crystal; symmetry; theory; conduction-band effective mass [mₑ]
Cu2ZnTiS2Se2; Fmm2; LDA; 1.07